Computed values

ωB97M-V/SMD//B3LYP-D4 with no outer waters run on HS⁻ in aqueous solution, singlet; ligand, in any protonation state: sulfide finished: IAO-derived charge q on the most negatively charged ligating atom = -1.05 e, charge of the most positive hydrogen atom in the intrinsic atomic orbital basis = 0.054 e